DFT results

Bi4SSe5 (C2/m, no. 12) by hybrid DFT (HSE06) -> calculated smallest direct gap 0.771 eV, hole mass (harmonic mean over directions) 0.586 m_e
K2HfF4BrCl (Cm) by PET-MAD-S 1.6 (machine-learned potential) -> volume 21.4 Å³/atom